Calculated properties

crystal  symmetry  theory  E_form [eV per atom]
RbGaGe (rubidium gallium germanide)  #129  r²SCAN+rVV10  -0.20